DFT results

Compound; Space group; Functional; Remark; Formation energy [eV per atom]
BaHOI; P63mc, no. 186; r²SCAN+D3(BJ); -; -2.15
Fe6Sn3Si2Ge; Immm; PBEsol; -; 0.03
LaSeO3H; P21/m; r²SCAN; -; -1.65
In2Ga4As5Sb; P3m1, no. 156; PBEsol; -; -0.19
AuNi2CuN; P4/mmm, no. 123; PET-OMat-S (machine-learned potential); -; -0.01
ZnCaSrTeO6; Cm, no. 8; HSE06; -; -2.04
CuSiAsSe; R3m; HSE06; -; -0.27
Ga2MgCa; Fm-3m, no. 225; MS2; doubtful: it includes the strain energy of another functional's geometry; -0.31